Simulation summary

BaHAt [P4/nmm], (100) surface, 7.1 Å thick by DFT (r2SCAN) -> ionization energy 4.84 eV
RbSnCl<sub>2</sub>I [P-1], (110) surface, 18.4 Å thick by DFT (LDA) -> ionization energy 6.28 eV
Si [P2<sub>1</sub>/m], (010) surface, H-capped slab of thickness 5.8 Å by DFT (r2SCAN) -> ionization energy 5.47 eV
CaSn<sub>2</sub>Te<sub>3</sub> [P-3m1], (11-20) surface, 11.1 Å thick by DFT-PBEsol -> ionization energy 4.13 eV
CsClF [I4/mmm], (110) surface, 6.0 Å thick by DFT-PBEsol -> ionization energy 5.90 eV
VOF [P41212], (001) surface, 12.1 Å film by hybrid DFT (HSE06) -> ionization energy 5.25 eV
Sr2SnO2S2 [C2/m], (010) surface, 9.5 Å film by r2SCAN+D3(BJ) -> ionization energy 3.74 eV
CdI2 [R-3m], sheet, 1 layer by rVV10 -> ionization energy 6.41 eV
GaBiTe<sub>2</sub> [R-3m], (10-10) surface, 5.1 Å thick by DFT-PBEsol -> ionization energy 4.33 eV
15R-ZnS, (11-20) surface, 5.7 Å thick by DFT-PBEsol -> ionization energy 6.13 eV; vs experiment: ZnS (phase not stated): ionisation energy 7.5 eV
AuCoO<sub>2</sub> [R-3m], (11-20) surface, 12.9 Å thick by HISS -> ionization energy 4.95 eV
MgAg<sub>2</sub>GeO<sub>4</sub> [I-4], (100) surface, 10.0 Å thick by HSE12s -> ionization energy 7.25 eV
CaMnCl4, Ga at the Mn position in a sheet, 1-in-6 replacement by DFT (LDA) -> ionization energy 5.98 eV
Ca<sub>2</sub>ZrO<sub>4</sub> [Pbam], (100) surface, 8.5 Å thick by DFT-PBEsol -> ionization energy 5.65 eV
BaAlSnH, (11-20)-oriented film, thickness t ≈ 11 Å (ordered-cell indices), Cl substitution at the outermost H sites by WC -> ionization energy 3.97 eV
Rb4KF5 [I4/m], (100) surface, 8.8 Å film by DFT-PBEsol -> ionization energy 5.57 eV